Calculated properties

r2SCAN predicts that lithium antimonate [R3̄] (remark: doubtful) has a hole mass (harmonic mean over directions) of 3.688 m_e. r2SCAN gives ZnMg₂O₃ [P3̄m1] (-1.6% strain applied along the [0001] axis) a hole mass (harmonic mean over directions) of 1.121 m_e, an energy relative to the unstrained cell of 2.425 meV/atom and a uniaxial stress, positive in tension of -5.088 GPa. PBE predicts that rutile-type vanadium(II) fluoride ((001) in-plane biaxial strain of -0.5%) has a hole mass (harmonic mean over directions) of 3.314 m_e, a largest spin moment on one atom of 2.698 μB, an energy relative to the unstrained cell of 0.446 meV/atom and a mean in-plane stress, positive in tension of -0.691 GPa. GFN1-xTB (tight binding) gives SiC₇ [P4̄3m] a hole mass (harmonic mean over directions) of 0.587 m_e. rev-vdW-DF2 predicts that PtZrS₄ [P2/m] (+1.5% biaxial strain parallel to (100), zero out-of-plane strain) has a hole mass (harmonic mean over directions) of 0.605 m_e, an energy relative to the unstrained cell of 3.983 meV/atom and a mean in-plane stress, positive in tension of 2.171 GPa. revPBE gives Al₄InScN₆ [Cm] (remark: doubtful) a hole mass (harmonic mean over directions) of 1.681 m_e. r2SCAN gives ordered SnZr₀.₅Ti₀.₅O₃ [Pmm2] (remark: doubtful) a hole mass (harmonic mean over directions) of 0.515 m_e. PBEsol predicts that ordered Mg₀.₅Cd₀.₅Se₀.₂₅Te₀.₇₅ [Amm2] has a hole mass (harmonic mean over directions) of 0.266 m_e.